Simulation summary

At the r2SCAN+rVV10 level, the band of the O-H stretch of weakly hydrogen-bonded OH bonded to Si (the higher in wavenumber of 2 such; 3 modes per cell) at the reacting site before the step O-H* + HfI4 → O-HfI3* + HI on α-cristobalite SiO2(101) surface with 4.9 single silanol groups per nm² (1.6 nm² supercell) shows a mean length of the stretching bonds of 0.964 Å, a Cartesian force constant between the bond's two atoms (along the bond) of 48.9 eV/Å² and a hydrogen-bond length from H to O of 2.55 Å.